Calculated properties

bixbyite indium sesquioxide, (O_{i} + Mo_{In}) complex, charge 0, spin 1/2, on the In site with 6 O at a mean 2.19 Å, about C1 symmetry, nucleus: In with 7 O at 2.14 to 2.30 Å, 3.52 Å from the atom with the most spin
functional: HSE
indium-115 quadrupole coupling constant eQV_zz/h: 130 MHz
EFG asymmetry parameter η: 0.86
Voronoi atomic spin population ρ: 0.005 electrons
net s-electron spin within the atom's projector augmented-wave sphere: 0.004 electrons
PAW-sphere p spin population of the atom: 0.002 electrons